Calculated properties

When the gas-phase DEA reaction SiF₃O + e⁻ → SiF₃ + O⁻ is calculated with ωB97M-V//ωB97X-D3(BJ) (remark: not checked against measurements), the thermodynamic threshold energy at 0 K is 3.54 eV.
When F⁺ fragment ion production via e⁻ + RhF₂(NH₂) → RhF(NH₂) + F⁺ + 2e⁻ in the gas phase is calculated with PBE0-D3(BJ)//ωB97X-D3(BJ) (remark: not checked against measurements; a ground state's spin is unsure), the thermodynamic threshold energy at 0 K is 20.85 eV.